First-principles data

PET-MAD-S 1.6 (machine-learned potential) run on ordered ZnS₀.₂Se₀.₈ (I4̄m2) (remark: without LO-TO splitting) finished: highest optical phonon frequency at Γ = 296 cm^-1